DFT results

| Crystal | Symmetry | System | Functional | Remark | Result |
|---|---|---|---|---|---|
| AgCuAl2 | P3m1, No. 156 | Zn at the Al position (next to 3 Ag and 9 Al), site fraction 1/18 | HSE | - | density of states within about 0.4 eV of the Fermi level 0.231 states/eV per atom |
| Nb4InGaC2 | P-6m2, No. 187 | neutral Ar in an interstitial position, supercell size: 32 atoms | r2SCAN+SOC | - | density of states within about 0.4 eV of the Fermi level 0.395 states/eV per atom |
| YRhAu2 | P4/mmm | neutral Au vacancy, 32-atom cell | r2SCAN+SOC | - | density of states within about 0.4 eV of the Fermi level 0.169 states/eV per atom |
| PtNi5Al6 | P4/mmm | neutral Al vacancy (site 3 of 3), 48-atom cell | HSE12s | - | density of states within about 0.4 eV of the Fermi level 0.297 states/eV per atom |
| Si3C2Ge | P2 | - | GGA-PBEsol | doubtful: the average over energy may be far from the value at the Fermi level itself, and can even change the other way | density of states within about 0.4 eV of the Fermi level 0.119 states/eV per atom |
| V4W3Cr | P4/mmm, No. 123 | neutral Cr-on-vanadium antisite (8-fold site), supercell size: 32 atoms | GGA-PBEsol | - | density of states within about 0.4 eV of the Fermi level 0.847 states/eV per atom |
| Sr2TiPd3As4 | P-4m2, No. 115 | neutral Ti-on-Pd antisite (5-fold site), supercell size: 40 atoms | LDA | - | density of states within about 0.4 eV of the Fermi level 0.557 states/eV per atom |
| CaPtAl4 | Cmcm, No. 63 | - | GGA-PBEsol | - | density of states within about 0.4 eV of the Fermi level 0.312 states/eV per atom; shear modulus (Hill average) 47.66 GPa; Young's modulus (Hill average) 120.2 GPa; Poisson's ratio (Hill average) 0.261; longitudinal speed of sound in a polycrystal 5.358 km/s; transverse speed of sound in a polycrystal 3.045 km/s |
| TaSi3C4 | Amm2, No. 38 | neutral Ta vacancy, supercell size: 32 atoms | GFN1-xTB (tight binding) | - | density of states within about 0.4 eV of the Fermi level 0.272 states/eV per atom |
| LaZrGe | P4/nmm, No. 129 | neutral La self-interstitial, supercell size: 24 atoms | GGA-PBEsol | - | density of states within about 0.4 eV of the Fermi level 0.908 states/eV per atom |
| MgYSc2O | P4/mmm, No. 123 | - | GGA-PBEsol | - | density of states within about 0.4 eV of the Fermi level 0.799 states/eV per atom |
| SrNiCuZn | R3m, No. 160 | Cd at the Zn position, site fraction 1/8 | r²SCAN | - | density of states within about 0.4 eV of the Fermi level 0.481 states/eV per atom |